Relaxed structures from a DFT study of Ti at the Σ9 (114)[1-10] symmetric tilt grain boundary in fcc Ir

They can include metastable forms and reference structures, such as a clean host or a free molecule. Learned potentials proposed many of the starting structures, and made any amorphous part.

A periodic cell (Ir199Ti), relaxed in r2SCAN with the first 36 atoms held:
200
Lattice="10.8752 0 0 5.4376 11.5349 0 0 0 23.2829" pbc="T T T"
Ir 4.758 9.458 0.509
Ir 7.477 9.458 0.509
Ir 10.196 9.458 0.509
Ir 12.914 9.458 0.509
Ir 3.399 4.571 0.567
Ir 6.117 4.571 0.567
Ir 8.836 4.571 0.567
Ir 11.555 4.571 0.567
Ir 0.68 0.226 0.78
Ir 3.399 0.226 0.78
Ir 6.117 0.226 0.78
Ir 8.836 0.226 0.78
Ir 6.117 7.232 1.702
Ir 8.836 7.232 1.702
Ir 11.555 7.232 1.702
Ir 14.274 7.232 1.702
Ir 2.039 2.496 1.785
Ir 4.758 2.496 1.785
Ir 7.477 2.496 1.785
Ir 10.196 2.496 1.785
Ir 4.758 4.405 21.476
Ir 7.477 4.405 21.476
Ir 10.196 4.405 21.476
Ir 12.914 4.405 21.476
Ir 6.117 8.802 21.663
Ir 8.836 8.802 21.663
Ir 11.555 8.802 21.663
Ir 14.274 8.802 21.663
Ir 2.039 1.825 22.407
Ir 4.758 1.825 22.407
Ir 7.477 1.825 22.407
Ir 10.196 1.825 22.407
Ir 4.758 6.691 22.827
Ir 7.477 6.691 22.827
Ir 10.196 6.691 22.827
Ir 12.914 6.691 22.827
Ir 6.119 9.698 2.72
Ir 8.837 9.697 2.72
Ir 11.556 9.697 2.721
Ir 14.275 9.697 2.721
Ir 4.759 5.191 2.883
Ir 7.478 5.191 2.882
Ir 10.197 5.191 2.883
Ir 12.916 5.193 2.883
Ir 0.679 0.719 3.383
Ir 3.398 0.719 3.383
Ir 6.116 0.72 3.383
Ir 8.836 0.72 3.382
Ir 4.759 7.772 3.96
Ir 7.478 7.772 3.96
Ir 10.196 7.772 3.96
Ir 12.915 7.772 3.961
Ir 3.399 3.273 4.178
Ir 6.118 3.273 4.176
Ir 8.838 3.274 4.176
Ir 11.558 3.273 4.178
Ir 7.478 10.382 4.89
Ir 10.196 10.383 4.889
Ir 12.915 10.383 4.888
Ir 15.635 10.383 4.889
Ir 3.4 5.848 5.207
Ir 6.118 5.848 5.208
Ir 8.837 5.848 5.207
Ir 11.555 5.848 5.207
Ir 2.041 1.369 5.618
Ir 4.761 1.37 5.617
Ir 7.479 1.372 5.615
Ir 10.197 1.37 5.617
Ir 6.12 8.448 6.21
Ir 8.837 8.448 6.21
Ir 11.555 8.449 6.21
Ir 14.276 8.449 6.21
Ir 2.039 3.895 6.444
Ir 4.761 3.898 6.453
Ir 7.477 3.9 6.454
Ir 10.193 3.898 6.452
Ir 6.12 10.976 7.138
Ir 8.837 10.976 7.139
Ir 11.556 10.977 7.136
Ir 14.276 10.977 7.136
Ir 4.759 6.53 7.497
Ir 7.478 6.53 7.498
Ir 10.197 6.53 7.497
Ir 12.916 6.533 7.497
Ir 3.401 1.962 7.896
Ir 6.119 1.962 7.892
Ir 8.835 1.962 7.892
Ir 11.553 1.962 7.896
Ir 7.478 9.05 8.523
Ir 4.759 9.051 8.521
Ir 10.196 9.051 8.521
Ir 12.915 9.056 8.518
Ir 3.393 4.581 8.618
Ir 6.117 4.585 8.629
Ir 8.838 4.584 8.629
Ir 11.562 4.581 8.618
Ir 2.042 0.107 9.443
Ir 4.76 0.105 9.435
Ir 7.48 0.103 9.433
Ir 10.2 0.105 9.435
Ir 3.393 7.146 9.841
Ir 6.116 7.144 9.849
Ir 8.84 7.144 9.849
Ir 11.563 7.146 9.842
Ir 2.04 2.743 10.008
Ir 4.766 2.739 10.008
Ir 7.478 2.736 10.014
Ir 10.189 2.739 10.008
Ir 6.12 9.726 10.77
Ir 8.839 9.726 10.77
Ir 11.557 9.726 10.768
Ir 14.277 9.726 10.768
Ir 3.42 4.84 11.18
Ir 6.127 4.84 11.18
Ir 8.829 4.84 11.18
Ir 11.536 4.84 11.18
Ir 6.117 2.089 12.146
Ir 8.837 2.088 12.146
Ir 11.561 2.149 12.143
Ir 3.392 2.151 12.144
Ir 4.748 6.938 12.22
Ir 7.478 6.948 12.221
Ir 10.208 6.937 12.221
Ir 12.916 6.879 12.24
Ir 7.479 11.343 12.423
Ir 10.197 11.308 12.434
Ir 12.917 11.315 12.425
Ir 15.636 11.308 12.435
Ti 2.04 4.318 13.293
Ir 7.478 4.305 13.348
Ir 4.76 4.313 13.35
Ir 10.196 4.313 13.351
Ir 6.117 9.033 13.422
Ir 8.839 9.033 13.422
Ir 11.556 9.039 13.428
Ir 14.276 9.039 13.428
Ir 2.039 1.808 14.351
Ir 4.745 1.839 14.355
Ir 7.476 1.843 14.361
Ir 10.208 1.839 14.355
Ir 3.397 6.34 14.535
Ir 6.114 6.345 14.536
Ir 8.842 6.346 14.535
Ir 11.559 6.34 14.535
Ir 7.478 10.783 15.033
Ir 10.197 10.82 15.032
Ir 12.915 10.812 15.025
Ir 15.633 10.82 15.032
Ir 3.385 3.765 15.571
Ir 6.111 3.761 15.605
Ir 8.842 3.76 15.605
Ir 11.568 3.765 15.572
Ir 4.769 8.281 15.843
Ir 7.478 8.268 15.828
Ir 10.186 8.283 15.842
Ir 12.915 8.264 15.809
Ir 0.681 1.156 16.53
Ir 3.398 1.156 16.53
Ir 6.115 1.159 16.53
Ir 8.839 1.159 16.53
Ir 4.756 5.688 16.844
Ir 7.477 5.689 16.84
Ir 10.198 5.688 16.844
Ir 12.915 5.685 16.841
Ir 6.114 10.161 17.266
Ir 8.842 10.161 17.266
Ir 11.557 10.17 17.267
Ir 14.274 10.169 17.266
Ir 2.04 3.09 17.847
Ir 4.764 3.086 17.865
Ir 7.477 3.087 17.854
Ir 10.191 3.086 17.865
Ir 6.118 7.632 18.106
Ir 8.835 7.632 18.105
Ir 11.557 7.636 18.098
Ir 14.271 7.636 18.099
Ir 2.04 0.559 18.773
Ir 4.756 0.558 18.782
Ir 7.477 0.562 18.779
Ir 10.198 0.558 18.782
Ir 3.398 5.011 19.127
Ir 6.119 5.015 19.13
Ir 8.836 5.016 19.13
Ir 11.556 5.011 19.127
Ir 4.757 9.576 19.547
Ir 7.477 9.576 19.545
Ir 10.197 9.576 19.548
Ir 12.914 9.579 19.545
Ir 3.397 2.489 20.162
Ir 6.114 2.49 20.158
Ir 8.838 2.49 20.157
Ir 11.555 2.489 20.161
Ir 4.756 6.952 20.279
Ir 7.476 6.953 20.282
Ir 10.197 6.952 20.279
Ir 12.914 6.953 20.278
Ir 6.117 11.436 21.082
Ir 8.836 11.436 21.082
Ir 11.555 11.435 21.082
Ir 14.273 11.436 21.082

A periodic cell (Ir199Ti), relaxed in r2SCAN with the first 36 atoms held:
200
Lattice="10.8752 0 0 5.4376 11.5349 0 0 0 23.2829" pbc="T T T"
Ir 4.758 9.458 0.509
Ir 7.477 9.458 0.509
Ir 10.196 9.458 0.509
Ir 12.914 9.458 0.509
Ir 3.399 4.571 0.567
Ir 6.117 4.571 0.567
Ir 8.836 4.571 0.567
Ir 11.555 4.571 0.567
Ir 0.68 0.226 0.78
Ir 3.399 0.226 0.78
Ir 6.117 0.226 0.78
Ir 8.836 0.226 0.78
Ir 6.117 7.232 1.702
Ir 8.836 7.232 1.702
Ir 11.555 7.232 1.702
Ir 14.274 7.232 1.702
Ir 2.039 2.496 1.785
Ir 4.758 2.496 1.785
Ir 7.477 2.496 1.785
Ir 10.196 2.496 1.785
Ir 4.758 4.405 21.476
Ir 7.477 4.405 21.476
Ir 10.196 4.405 21.476
Ir 12.914 4.405 21.476
Ir 6.117 8.802 21.663
Ir 8.836 8.802 21.663
Ir 11.555 8.802 21.663
Ir 14.274 8.802 21.663
Ir 2.039 1.825 22.407
Ir 4.758 1.825 22.407
Ir 7.477 1.825 22.407
Ir 10.196 1.825 22.407
Ir 4.758 6.691 22.827
Ir 7.477 6.691 22.827
Ir 10.196 6.691 22.827
Ir 12.914 6.691 22.827
Ir 6.119 9.694 2.722
Ir 8.837 9.695 2.722
Ir 11.556 9.695 2.723
Ir 14.275 9.695 2.722
Ir 4.757 5.186 2.881
Ir 7.48 5.187 2.881
Ir 10.196 5.185 2.88
Ir 12.916 5.186 2.881
Ir 0.679 0.718 3.386
Ir 3.397 0.717 3.387
Ir 6.117 0.718 3.386
Ir 8.836 0.717 3.387
Ir 4.759 7.767 3.96
Ir 7.477 7.767 3.96
Ir 10.196 7.767 3.959
Ir 12.915 7.767 3.959
Ir 3.4 3.269 4.18
Ir 6.119 3.272 4.181
Ir 8.837 3.269 4.181
Ir 11.557 3.27 4.182
Ir 7.478 10.38 4.89
Ir 10.197 10.38 4.891
Ir 12.915 10.381 4.891
Ir 15.635 10.38 4.89
Ir 3.4 5.838 5.201
Ir 6.118 5.841 5.208
Ir 8.836 5.838 5.2
Ir 11.556 5.837 5.199
Ir 2.041 1.366 5.627
Ir 4.76 1.367 5.626
Ir 7.479 1.367 5.626
Ir 10.198 1.366 5.627
Ir 6.119 8.443 6.208
Ir 8.838 8.444 6.207
Ir 11.556 8.442 6.208
Ir 14.275 8.444 6.207
Ir 2.039 3.89 6.46
Ir 4.758 3.89 6.459
Ir 7.477 3.891 6.459
Ir 10.196 3.89 6.46
Ir 6.119 10.972 7.142
Ir 8.838 10.97 7.141
Ir 11.557 10.968 7.143
Ir 14.276 10.97 7.141
Ir 4.756 6.521 7.486
Ir 7.481 6.522 7.486
Ir 10.198 6.516 7.478
Ir 12.915 6.516 7.478
Ir 3.399 1.952 7.912
Ir 6.118 1.952 7.912
Ir 8.837 1.952 7.912
Ir 11.556 1.955 7.915
Ir 4.761 9.048 8.518
Ir 7.477 9.047 8.518
Ir 10.196 9.04 8.519
Ir 12.916 9.04 8.519
Ir 3.398 4.575 8.634
Ir 6.118 4.576 8.633
Ir 8.838 4.576 8.634
Ir 11.555 4.58 8.638
Ir 2.043 0.088 9.448
Ir 4.762 0.084 9.446
Ir 7.479 0.084 9.446
Ir 10.198 0.088 9.448
Ir 3.409 7.104 9.79
Ir 6.119 7.12 9.818
Ir 8.829 7.105 9.792
Ir 11.557 7.122 9.825
Ir 2.044 2.738 10.034
Ir 4.759 2.737 10.029
Ir 7.478 2.737 10.03
Ir 10.193 2.738 10.034
Ir 6.12 9.683 10.774
Ir 8.837 9.677 10.774
Ir 11.558 9.677 10.78
Ir 14.279 9.675 10.775
Ir 3.4 4.859 11.183
Ir 6.118 4.856 11.182
Ir 8.837 4.859 11.183
Ir 11.556 4.858 11.19
Ir 3.41 2.009 12.139
Ir 8.826 2.008 12.139
Ir 11.556 2.058 12.146
Ir 6.118 2.047 12.152
Ir 4.756 6.983 12.195
Ir 7.479 6.982 12.198
Ir 10.201 6.993 12.208
Ir 12.912 6.995 12.207
Ir 7.476 11.286 12.424
Ir 10.194 11.283 12.415
Ir 12.921 11.283 12.414
Ir 15.64 11.286 12.425
Ir 4.757 4.306 13.332
Ir 7.479 4.307 13.332
Ir 10.205 4.331 13.347
Ir 12.906 4.332 13.347
Ir 6.119 9.029 13.456
Ir 8.844 9.032 13.455
Ir 14.269 9.032 13.458
Ir 11.557 9.061 13.458
Ir 2.042 1.854 14.358
Ir 4.754 1.86 14.364
Ir 7.481 1.86 14.364
Ir 10.193 1.853 14.358
Ti 11.557 6.345 14.501
Ir 3.401 6.351 14.519
Ir 6.118 6.352 14.515
Ir 8.836 6.352 14.518
Ir 7.478 10.823 15.033
Ir 10.194 10.83 15.033
Ir 12.918 10.83 15.033
Ir 15.634 10.823 15.034
Ir 3.392 3.786 15.594
Ir 6.117 3.787 15.595
Ir 8.843 3.785 15.594
Ir 11.555 3.776 15.598
Ir 4.75 8.267 15.824
Ir 7.486 8.267 15.824
Ir 10.209 8.255 15.806
Ir 12.902 8.255 15.805
Ir 0.68 1.147 16.527
Ir 3.399 1.17 16.527
Ir 6.118 1.159 16.526
Ir 8.837 1.17 16.527
Ir 4.756 5.704 16.847
Ir 7.48 5.704 16.848
Ir 10.203 5.709 16.825
Ir 12.908 5.708 16.825
Ir 6.119 10.171 17.267
Ir 8.826 10.195 17.285
Ir 11.556 10.168 17.258
Ir 14.285 10.194 17.284
Ir 2.038 3.105 17.846
Ir 4.756 3.103 17.848
Ir 7.48 3.103 17.848
Ir 10.198 3.105 17.846
Ir 6.117 7.648 18.096
Ir 11.555 7.644 18.091
Ir 14.27 7.65 18.099
Ir 8.839 7.65 18.099
Ir 2.043 0.564 18.776
Ir 4.76 0.569 18.78
Ir 7.475 0.569 18.78
Ir 10.192 0.563 18.775
Ir 6.118 5.018 19.13
Ir 11.555 5.023 19.117
Ir 3.409 5.005 19.159
Ir 8.827 5.005 19.159
Ir 4.76 9.581 19.549
Ir 7.475 9.582 19.55
Ir 10.197 9.58 19.542
Ir 12.914 9.581 19.542
Ir 11.554 2.489 20.148
Ir 3.396 2.486 20.16
Ir 6.117 2.491 20.158
Ir 8.837 2.487 20.161
Ir 4.758 6.961 20.276
Ir 7.476 6.961 20.277
Ir 10.197 6.955 20.274
Ir 12.912 6.955 20.274
Ir 6.118 11.44 21.085
Ir 8.836 11.438 21.088
Ir 11.555 11.441 21.082
Ir 14.274 11.438 21.088

A periodic cell (Ir199Ti), relaxed in r2SCAN with the first 36 atoms held:
200
Lattice="10.8752 0 0 5.4376 11.5349 0 0 0 23.2829" pbc="T T T"
Ir 4.758 9.458 0.509
Ir 7.477 9.458 0.509
Ir 10.196 9.458 0.509
Ir 12.914 9.458 0.509
Ir 3.399 4.571 0.567
Ir 6.117 4.571 0.567
Ir 8.836 4.571 0.567
Ir 11.555 4.571 0.567
Ir 0.68 0.226 0.78
Ir 3.399 0.226 0.78
Ir 6.117 0.226 0.78
Ir 8.836 0.226 0.78
Ir 6.117 7.232 1.702
Ir 8.836 7.232 1.702
Ir 11.555 7.232 1.702
Ir 14.274 7.232 1.702
Ir 2.039 2.496 1.785
Ir 4.758 2.496 1.785
Ir 7.477 2.496 1.785
Ir 10.196 2.496 1.785
Ir 4.758 4.405 21.476
Ir 7.477 4.405 21.476
Ir 10.196 4.405 21.476
Ir 12.914 4.405 21.476
Ir 6.117 8.802 21.663
Ir 8.836 8.802 21.663
Ir 11.555 8.802 21.663
Ir 14.274 8.802 21.663
Ir 2.039 1.825 22.407
Ir 4.758 1.825 22.407
Ir 7.477 1.825 22.407
Ir 10.196 1.825 22.407
Ir 4.758 6.691 22.827
Ir 7.477 6.691 22.827
Ir 10.196 6.691 22.827
Ir 12.914 6.691 22.827
Ir 6.118 9.694 2.726
Ir 8.837 9.694 2.724
Ir 11.556 9.699 2.723
Ir 14.275 9.694 2.724
Ir 4.759 5.185 2.88
Ir 7.478 5.185 2.879
Ir 10.197 5.186 2.885
Ir 12.915 5.186 2.885
Ir 0.679 0.714 3.39
Ir 3.401 0.714 3.37
Ir 6.117 0.716 3.387
Ir 8.834 0.714 3.37
Ir 4.755 7.767 3.958
Ir 7.481 7.766 3.958
Ir 10.197 7.771 3.959
Ir 12.915 7.772 3.96
Ir 3.4 3.267 4.181
Ir 6.119 3.273 4.19
Ir 8.839 3.267 4.181
Ir 11.557 3.268 4.189
Ir 7.475 10.381 4.894
Ir 10.193 10.385 4.894
Ir 12.919 10.385 4.894
Ir 15.637 10.382 4.895
Ir 6.118 5.847 5.209
Ir 11.556 5.841 5.206
Ir 3.407 5.854 5.194
Ir 8.83 5.855 5.194
Ir 2.029 1.368 5.637
Ir 4.756 1.368 5.628
Ir 7.484 1.368 5.628
Ir 10.211 1.368 5.637
Ir 6.119 8.419 6.202
Ir 8.834 8.449 6.211
Ir 11.556 8.443 6.212
Ir 14.279 8.449 6.212
Ir 2.037 3.887 6.459
Ir 4.752 3.893 6.459
Ir 7.483 3.893 6.459
Ir 10.199 3.887 6.459
Ir 8.829 10.982 7.148
Ir 11.557 10.977 7.146
Ir 14.285 10.983 7.148
Ir 6.12 10.999 7.165
Ir 4.755 6.516 7.492
Ir 7.483 6.516 7.492
Ir 10.2 6.521 7.487
Ir 12.913 6.52 7.486
Ir 3.388 1.967 7.91
Ir 6.119 1.953 7.915
Ir 8.85 1.967 7.91
Ti 11.557 1.972 7.917
Ir 4.76 9.044 8.521
Ir 7.477 9.044 8.521
Ir 10.195 9.049 8.52
Ir 12.918 9.049 8.52
Ir 3.388 4.572 8.632
Ir 6.118 4.567 8.631
Ir 8.848 4.572 8.632
Ir 11.556 4.555 8.62
Ir 2.03 0.082 9.462
Ir 4.752 0.092 9.457
Ir 7.489 0.092 9.457
Ir 10.21 0.081 9.462
Ir 3.397 7.114 9.819
Ir 6.119 7.12 9.825
Ir 8.841 7.115 9.819
Ir 11.557 7.148 9.843
Ir 2.025 2.74 10.024
Ir 4.75 2.735 10.027
Ir 7.487 2.735 10.027
Ir 10.211 2.741 10.024
Ir 6.12 9.682 10.77
Ir 8.849 9.658 10.786
Ir 11.558 9.692 10.77
Ir 14.267 9.658 10.785
Ir 6.119 4.847 11.182
Ir 3.404 4.859 11.181
Ir 8.834 4.86 11.181
Ir 11.556 4.853 11.175
Ir 6.118 2.063 12.146
Ir 11.555 2.051 12.139
Ir 3.404 2.052 12.152
Ir 8.833 2.05 12.152
Ir 4.758 6.975 12.203
Ir 7.479 6.977 12.203
Ir 10.196 6.976 12.203
Ir 12.916 6.976 12.204
Ir 7.481 11.293 12.409
Ir 10.198 11.294 12.41
Ir 12.918 11.293 12.41
Ir 15.635 11.293 12.41
Ir 2.041 4.298 13.335
Ir 4.759 4.297 13.338
Ir 7.478 4.297 13.338
Ir 10.197 4.298 13.335
Ir 6.119 9.043 13.436
Ir 11.557 9.04 13.437
Ir 8.837 9.036 13.453
Ir 14.276 9.037 13.452
Ir 2.038 1.838 14.36
Ir 4.758 1.836 14.361
Ir 7.478 1.836 14.361
Ir 10.198 1.839 14.36
Ir 3.4 6.343 14.52
Ir 6.119 6.344 14.517
Ir 8.837 6.343 14.519
Ir 11.556 6.343 14.517
Ir 7.478 10.819 15.03
Ir 10.197 10.819 15.028
Ir 12.916 10.819 15.029
Ir 15.635 10.819 15.031
Ir 3.399 3.766 15.597
Ir 6.118 3.763 15.598
Ir 8.837 3.765 15.597
Ir 11.555 3.764 15.595
Ir 4.759 8.261 15.821
Ir 7.477 8.26 15.821
Ir 10.197 8.261 15.821
Ir 12.915 8.261 15.822
Ir 0.68 1.153 16.529
Ir 3.399 1.155 16.53
Ir 6.118 1.155 16.53
Ir 8.836 1.155 16.53
Ir 4.76 5.691 16.842
Ir 7.477 5.691 16.842
Ir 10.197 5.691 16.841
Ir 12.915 5.691 16.842
Ir 6.119 10.165 17.265
Ir 8.838 10.165 17.265
Ir 11.556 10.165 17.264
Ir 14.274 10.165 17.265
Ir 2.04 3.092 17.851
Ir 4.758 3.092 17.851
Ir 7.478 3.092 17.851
Ir 10.196 3.092 17.851
Ir 6.117 7.637 18.101
Ir 8.836 7.637 18.1
Ir 11.555 7.636 18.101
Ir 14.274 7.637 18.101
Ir 2.039 0.562 18.78
Ir 4.758 0.562 18.779
Ir 7.477 0.562 18.779
Ir 10.196 0.562 18.779
Ir 3.399 5.014 19.129
Ir 6.118 5.014 19.129
Ir 8.836 5.014 19.129
Ir 11.555 5.014 19.128
Ir 4.758 9.577 19.544
Ir 7.477 9.577 19.544
Ir 10.196 9.577 19.544
Ir 12.915 9.578 19.544
Ir 3.398 2.489 20.16
Ir 6.117 2.489 20.159
Ir 8.836 2.489 20.16
Ir 11.554 2.489 20.159
Ir 4.757 6.953 20.278
Ir 7.477 6.953 20.279
Ir 10.195 6.953 20.279
Ir 12.914 6.953 20.279
Ir 6.117 11.437 21.085
Ir 8.836 11.436 21.083
Ir 11.555 11.436 21.082
Ir 14.274 11.436 21.084

A slab (Ir199Ti), relaxed in r2SCAN with the first 36 atoms held:
200
Lattice="10.8752 0 0 5.4376 11.5349 0 0 0 35.73" pbc="T T F"
Ir 2.04 4.224 15.573
Ir 4.759 4.224 15.573
Ir 7.477 4.224 15.573
Ir 10.196 4.224 15.573
Ir 6.118 8.422 16.151
Ir 8.837 8.422 16.151
Ir 11.555 8.422 16.151
Ir 14.274 8.422 16.151
Ir 2.04 1.862 16.715
Ir 4.759 1.862 16.715
Ir 7.477 1.862 16.715
Ir 10.196 1.862 16.715
Ir 4.759 6.303 17.214
Ir 7.477 6.303 17.214
Ir 10.196 6.303 17.214
Ir 12.915 6.303 17.214
Ir 4.759 9.906 17.844
Ir 7.477 9.906 17.844
Ir 10.196 9.906 17.844
Ir 12.915 9.906 17.844
Ir 3.399 4.138 17.882
Ir 6.118 4.138 17.882
Ir 8.837 4.138 17.882
Ir 11.555 4.138 17.882
Ir 0.68 0.536 18.513
Ir 3.399 0.536 18.513
Ir 6.118 0.536 18.513
Ir 8.837 0.536 18.513
Ir 6.118 7.629 19.012
Ir 8.837 7.629 19.012
Ir 11.555 7.629 19.012
Ir 14.274 7.629 19.012
Ir 2.04 2.655 19.575
Ir 4.759 2.655 19.575
Ir 7.477 2.655 19.575
Ir 10.196 2.655 19.575
Ir 3.4 1.84 6.499
Ir 6.119 1.84 6.499
Ir 8.838 1.84 6.499
Ir 11.557 1.84 6.499
Ir 7.479 11.045 7.015
Ir 10.198 11.045 7.015
Ir 12.917 11.045 7.015
Ir 15.635 11.045 7.015
Ir 2.041 4.009 7.607
Ir 4.76 4.009 7.607
Ir 7.479 4.009 7.607
Ir 10.197 4.009 7.607
Ir 6.119 8.861 7.997
Ir 8.838 8.861 7.997
Ir 11.556 8.861 7.997
Ir 14.275 8.861 7.997
Ir 2.04 1.546 8.662
Ir 4.759 1.546 8.662
Ir 7.478 1.546 8.662
Ir 10.196 1.546 8.662
Ir 3.401 6.058 8.78
Ir 6.12 6.058 8.78
Ir 8.839 6.058 8.78
Ir 11.557 6.058 8.78
Ir 7.478 10.554 9.517
Ir 10.197 10.554 9.517
Ir 12.916 10.554 9.517
Ir 15.635 10.555 9.516
Ir 3.399 3.506 9.858
Ir 6.118 3.506 9.858
Ir 8.837 3.506 9.858
Ir 11.556 3.506 9.858
Ir 4.758 7.957 10.163
Ir 7.477 7.957 10.162
Ir 10.196 7.957 10.162
Ir 12.915 7.957 10.162
Ir 0.681 0.901 10.874
Ir 3.4 0.901 10.874
Ir 6.119 0.901 10.874
Ir 8.837 0.901 10.874
Ir 4.758 5.461 11.094
Ir 7.477 5.461 11.094
Ir 10.196 5.46 11.094
Ir 12.915 5.46 11.094
Ir 6.118 9.914 11.723
Ir 8.837 9.914 11.723
Ir 11.556 9.914 11.723
Ir 14.275 9.914 11.723
Ir 2.04 2.854 12.108
Ir 4.759 2.855 12.108
Ir 7.478 2.854 12.108
Ir 10.197 2.854 12.108
Ir 6.118 7.389 12.468
Ir 8.837 7.389 12.468
Ir 11.556 7.389 12.468
Ir 14.275 7.389 12.468
Ir 2.04 0.289 13.167
Ir 4.759 0.289 13.167
Ir 7.478 0.289 13.167
Ir 10.197 0.289 13.167
Ir 3.399 4.8 13.339
Ir 6.118 4.8 13.34
Ir 8.837 4.8 13.339
Ir 11.555 4.8 13.34
Ir 4.759 9.323 14.005
Ir 7.478 9.323 14.005
Ir 10.196 9.323 14.005
Ir 12.915 9.323 14.005
Ir 3.4 2.228 14.401
Ir 6.118 2.228 14.401
Ir 8.837 2.228 14.401
Ir 11.556 2.228 14.401
Ir 4.758 6.699 14.641
Ir 7.477 6.699 14.641
Ir 10.196 6.699 14.641
Ir 12.915 6.699 14.641
Ir 6.117 11.208 15.566
Ir 8.836 11.206 15.564
Ir 11.555 11.209 15.567
Ir 14.273 11.206 15.564
Ir 10.195 5.439 20.149
Ir 4.756 5.442 20.183
Ir 7.479 5.442 20.184
Ir 12.915 5.439 20.151
Ir 6.118 9.987 20.15
Ir 8.837 9.986 20.153
Ir 11.555 9.986 20.155
Ir 14.274 9.986 20.153
Ir 0.681 0.929 21.084
Ir 3.4 0.928 21.082
Ir 6.118 0.929 21.084
Ir 8.836 0.927 21.082
Ir 4.76 7.998 21.329
Ir 7.477 7.998 21.329
Ir 10.198 7.991 21.33
Ir 12.913 7.99 21.329
Ir 3.398 3.549 21.721
Ir 8.839 3.549 21.721
Ir 11.556 3.549 21.732
Ir 6.118 3.552 21.725
Ir 7.478 10.56 22.382
Ir 10.197 10.562 22.389
Ir 12.914 10.562 22.389
Ir 15.634 10.56 22.382
Ir 3.405 6.051 22.541
Ir 8.833 6.051 22.541
Ir 6.119 6.054 22.563
Ir 11.557 6.052 22.571
Ir 2.044 1.615 23.256
Ir 4.763 1.622 23.255
Ir 7.475 1.621 23.255
Ir 10.193 1.615 23.256
Ir 6.119 8.621 23.626
Ir 8.843 8.619 23.624
Ir 11.557 8.617 23.631
Ir 14.27 8.619 23.624
Ir 2.038 4.147 24.009
Ir 4.756 4.148 24.005
Ir 7.482 4.147 24.005
Ir 10.2 4.147 24.009
Ir 6.118 11.229 24.629
Ir 8.824 11.242 24.615
Ir 11.556 11.22 24.638
Ir 14.288 11.242 24.615
Ir 4.758 6.668 24.855
Ir 7.481 6.668 24.855
Ir 10.205 6.671 24.869
Ir 12.909 6.671 24.87
Ir 3.398 2.191 25.559
Ir 6.118 2.179 25.571
Ir 8.838 2.191 25.559
Ir 11.556 2.157 25.564
Ir 4.756 9.269 25.86
Ir 7.482 9.269 25.86
Ir 10.205 9.268 25.883
Ir 12.908 9.267 25.883
Ir 3.395 4.795 26.207
Ir 6.12 4.784 26.206
Ir 8.844 4.796 26.207
Ir 11.557 4.772 26.223
Ir 2.048 0.277 26.944
Ir 4.762 0.281 26.929
Ir 7.477 0.281 26.93
Ir 10.192 0.277 26.944
Ir 6.119 7.307 27.073
Ir 8.84 7.326 27.075
Ti 11.557 7.269 27.136
Ir 14.273 7.327 27.076
Ir 2.04 3.078 27.722
Ir 4.758 3.097 27.727
Ir 7.481 3.097 27.727
Ir 10.199 3.078 27.723
Ir 11.558 9.719 28.141
Ir 6.12 9.771 28.111
Ir 8.85 9.775 28.111
Ir 14.265 9.775 28.111
Ir 3.388 5.27 28.705
Ir 6.12 5.259 28.717
Ir 8.852 5.271 28.705
Ir 11.558 5.272 28.73
Ir 4.765 7.582 29.227
Ir 7.474 7.582 29.227
Ir 10.192 7.613 29.223
Ir 12.921 7.613 29.223
